hexagonal molybdenum disulfide (P-6m2)
functional: r2SCAN+rVV10 and r2SCAN
Frohlich coupling strength for holes: 0.010
polaronic binding energy of a hole: 0.50 meV
m_pol (holes): 0.85 m_e
average LO phonon energy: 49 meV